Simulation summary

protolysis of Rh(Me-amd)(CO)₂ by HBr in the gas phase, giving RhBr(CO)₂ and HMe-amd, HMe-amd: N,N'-dimethylacetamidine, Me-amd: N,N'-dimethylacetamidinate; collision-limit rate theory on PW6B95-D3(BJ)//ωB97X-D3(BJ) (remark: the same calculation in ωB97M-V missed its lab check on rates; no saddle was found, and the real rate may be far lower; the pair may be trapped as a complex); log10 of the upper-bound bimolecular rate constant in cm³/(molecule·s) at 100 °C (high-pressure limit): -10.2; log10 of the upper-bound bimolecular rate constant in cm³/(molecule·s) at 200 °C (high-pressure limit): -9.7; log10 of the upper-bound bimolecular rate constant in cm³/(molecule·s) at 300 °C (high-pressure limit): -9.5; log10 of the upper-bound bimolecular rate constant in cm³/(molecule·s) at 400 °C (high-pressure limit): -9.5
the gas-phase protolysis ScBr2Cl + HCl → ScBrCl2 + HBr; collision-limit rate theory on PBE0-D3(BJ)//ωB97X-D3(BJ) (remark: the same calculation in ωB97M-V missed its lab check on rates; no saddle was found, and the real rate may be far lower); log10 of the upper-bound bimolecular rate constant in cm³/(molecule·s) at 100 °C (high-pressure limit): -9.8; log10 of the upper-bound bimolecular rate constant in cm³/(molecule·s) at 200 °C (high-pressure limit): -9.7; log10 of the upper-bound bimolecular rate constant in cm³/(molecule·s) at 300 °C (high-pressure limit): -9.7; log10 of the upper-bound bimolecular rate constant in cm³/(molecule·s) at 400 °C (high-pressure limit): -9.6
gas-phase ligand exchange Zn(C2H5)2 + Al(N(CH3)2)3 → Zn(N(CH3)2)(C2H5) + Al(N(CH3)2)2(C2H5); collision-limit rate theory on PBE0-D3(BJ)//ωB97X-D3(BJ) (remark: not checked against measurements; no saddle was found, and the real rate may be far lower; the pair may be trapped as a complex); log10 of the upper-bound bimolecular rate constant in cm³/(molecule·s) at 100 °C (high-pressure limit): -14.8; log10 of the upper-bound bimolecular rate constant in cm³/(molecule·s) at 200 °C (high-pressure limit): -13.4; log10 of the upper-bound bimolecular rate constant in cm³/(molecule·s) at 300 °C (high-pressure limit): -12.5; log10 of the upper-bound bimolecular rate constant in cm³/(molecule·s) at 400 °C (high-pressure limit): -11.8
gas-phase conversion of TaH₃F₂ to TaH₄F via protonolysis by H₂ with release of HF; collision-limit rate theory on ωB97M-V//ωB97X-D3(BJ) (remark: this method missed its lab check on rates; no saddle was found, and the real rate may be far lower); log10 of the upper-bound bimolecular rate constant in cm³/(molecule·s) at 100 °C (high-pressure limit): -38.0; log10 of the upper-bound bimolecular rate constant in cm³/(molecule·s) at 200 °C (high-pressure limit): -31.5; log10 of the upper-bound bimolecular rate constant in cm³/(molecule·s) at 300 °C (high-pressure limit): -27.3; log10 of the upper-bound bimolecular rate constant in cm³/(molecule·s) at 400 °C (high-pressure limit): -24.3